{"compound": "OsAl intermetallic", "space_group": "Pm-3m", "system": "freestanding 4.03-nm-thick (110)-oriented thin film, 19-layer slab", "method": "DFT-r2SCAN", "remark": "not checked against measurements", "E − E_bulk per atom at 0 K [eV/atom]": 0.110, "(E − E_bulk)/A at 0 K (A the nominal surface area) [J/m2]": 2.64}
{"compound": "zirconium carbide (ZrC)", "space_group": "Fm-3m", "system": "vacancy-assisted indium migration, on the C sublattice, in a pair with one C vacancy", "method": "optB86b-vdW on r2SCAN geometries", "remark": "not checked against measurements", "solute–vacancy binding enthalpy at 0 K (positive when the pair is bound) [eV]": 0.10}
{"compound": "SrTiO3 in the perovskite structure with 1 Ba and 1 Zr substituting for Sr and Ti, respectively, per 8 f.u.", "system": "one quasi-random cell, stress-free, space group R3", "method": "HSE06 on r2SCAN+rVV10 geometries", "remark": "not checked against measurements", "calculated band gap [eV]": 3.78}
{"compound": "bare W(110) plus 14.2 F/nm²", "system": "one impact of a neutral 25 eV Ar atom, incident along the normal, on a line that passes 1.68 Å from F 1.6 Å above the top and 1.37 Å from F 1.3 Å above the top, slab at 0 K, at the moment of the greatest force on the projectile", "method": "PBEsol on r2SCAN geometries", "remark": "not checked against measurements; one trajectory, not a mean", "potential energy U, with U = 0 for the slab at rest and the projectile infinitely far away [eV]": 13.82}
{"compound": "GaF3(01-12) at its fivefold site", "system": "ligand transfer F* + AlCl(CH3)2 → CH3* + AlFCl(CH3), which hands CH3 to a top Ga atom (originally bonded to 5 F), 2.01 nm² surface cell", "method": "HSE06-D3(BJ)//r2SCAN+rVV10", "remark": "not checked against measurements", "energy of the most stable bound state found, relative to the separated reactants [eV]": -3.01, "ΔEr from the lowest-energy bound state found to the separated products [eV]": 2.66}
{"compound": "H-terminated Si0.5Ge0.5(100)-(2×1) with one H per dimer atom", "system": "etch step (*Si)Ge(OH)3 + H2O(g) + H2O(g) → *SiH + Ge(OH)4(g) + H2O(g) (H2O breaking the last Ge-Si back bond, with a second H2O as the proton's relay; once the site has reacted with 2 H2O), surface Ge with pre-reaction bonds to O of 1.78, 1.79 and 1.80 Å and to Si of 2.40 Å, of which the 2.40 Å one breaks, lateral cell area 1.22 nm²", "method": "RPBE//r2SCAN+rVV10", "remark": "r2SCAN+rVV10 missed its lab check on barriers; may include the relief of strain in an etched pit; one random arrangement of the alloy; the relay never takes the proton", "backward activation energy Ea,b (adsorbed products as reference) [eV]": 2.10}
{"compound": "gas-phase ligand exchange PtH2(MeCp)(CH3) + SiH4 → PtH3(MeCp) + SiH3CH3", "method": "PW6B95-D3(BJ)//ωB97X-D3(BJ)", "remark": "not checked against measurements", "molar reaction enthalpy ΔrH at T = 298 K [kJ/mol]": -61.5}
{"compound": "0.781 at.% Cd-substituted Ge (Fd-3m, impurity density 3.4×10²⁰ cm⁻³)", "system": "neutral dopants in a periodic supercell, lattice constants fixed at the undoped r2SCAN values, -43m site symmetry", "method": "DFT-r2SCAN", "remark": "not checked against measurements", "average bond length around Cd [Å]": 2.532, "displacement of the Cd atom from its ideal lattice site [Å]": 0.00, "mean NN distance dNN of the replaced atom (undoped host) [Å]": 2.458}
{"compound": "monoclinic HfO2", "space_group": "P21/c", "system": "F on O's site next to Nb on Hf's site, charge 0, spin 1, on the O site with 3 Hf at a mean 2.08 Å, about C1 symmetry, nucleus: Hf with 7 O at 2.05 to 2.26 Å, 3.35 Å from the atom with the most spin", "method": "DFT-HSE06", "remark": "hardly checked against measurements for such a metal; the isotropic part lacks core polarization", "¹⁷⁷Hf A-tensor eigenvalue of smallest magnitude [MHz]": 6.85, "intermediate-magnitude principal value of the ¹⁷⁷Hf hyperfine tensor [MHz]": 7.36, "largest-magnitude principal value of the ¹⁷⁷Hf hyperfine tensor [MHz]": 7.50}
{"compound": "clean (0001) surface of titanium", "system": "adsorbed product of the step H2 → H* + H* (H2 dissociates at a bond to H), at a coverage of 0.84/nm²", "method": "r2SCAN on r2SCAN+rVV10 geometries", "remark": "the product may have lower forms", "Φ (with adsorbate) [eV]": 4.52}
{"compound": "Mo", "space_group": "Im-3m", "system": "free-standing 0.42 nm diameter [110] nanowire, 4 atoms per repeat", "method": "PBEsol on rescaled r2SCAN geometries", "remark": "not checked against measurements", "E − E_bulk per atom at 0 K [eV/atom]": 2.967, "(E − E_bulk)/A at 0 K (A the nominal surface area) [J/m2]": 3.26}
{"compound": "a-InGaZnO (In:Ga:Zn = 1:4:1)", "system": "O atom (neighbours Ga at 1.88 Å (which has 3 O), Zn at 1.92 Å (4 O), In at 2.09 Å (5 O); 2.92 Å from the defect) at an O vacancy (charge 0; the missing O was bonded to 3 Ga and 1 Zn; nearest metals Ga at 1.4 Å, Ga at 1.8 Å, Ga at 2.4 Å, Zn at 2.5 Å and Ga at 3.7 Å)", "method": "HSE06 on r2SCAN geometries", "remark": "such values missed their lab check; a learned potential made the glass", "¹⁷O quadrupolar coupling constant C_Q [MHz]": 5.48, "electric field gradient asymmetry parameter": 0.50}
{"compound": "titanium nitride (TiN)", "space_group": "Fm-3m", "system": "ordered substitutional alloy with Cl occupying 1/8 of the N sites, neutral Ti8N7Cl cell of symmetry Fm-3m, in tension along [100], other stresses relaxed", "method": "DFT-PBEsol", "remark": "not checked against measurements; earlier instabilities weren't tested; the pure host has one before its peak", "theoretical tensile strength, taken at the first true-stress peak [GPa]": 27.7, "nominal tensile strain at the stress maximum [%]": 15, "solute-induced relative change in the host's ideal strength in tension [%]": -16.6}
{"compound": "wurtzite GaN with Fe on 4.17% of the cation sites", "system": "stress-free, one quasi-random Ga46Fe2N48 cell, single domain", "method": "DFT-HSE06", "remark": "not checked against measurements", "e33 piezoelectric coefficient [C/m²]": 0.76, "e31 piezoelectric coefficient [C/m²]": -0.41, "e15 piezoelectric coefficient [C/m²]": -0.28, "e31,eff of a substrate-clamped thin film [C/m²]": -0.60}
{"compound": "clean (111) surface of copper", "system": "C atom (bonded to O and Co; one of 2 alike) of intact adsorbed Co2(CO)8, at a coverage of 1.14/nm²", "method": "r2SCAN ΔSCF on r2SCAN+rVV10 geometries", "remark": "not checked against measurements; at best metastable, as a reacted form is lower", "initial-state part of the C 1s shift (relative to C bonded to O and Co in gaseous Co2(CO)8, a mean over 6 such atoms, after adding the adsorbate-free surface's work function) [eV]": -0.03}
{"compound": "the reaction O3* → O2* + O* on Ru(10-15) precovered with 2.4 Me-amd per nm²", "system": "1.69 nm² cell, Me-amd: N,N'-dimethylacetamidinate", "method": "optB88-vdW//rev-vdW-DF2", "remark": "the same calculation in rev-vdW-DF2 missed its lab check on clean surfaces' barriers; no saddle, as the path falls straight to the products; a reactant or product has no intact minimum", "maximum energy along the proposed reaction path, relative to the gas-phase reactant [eV]": -3.81}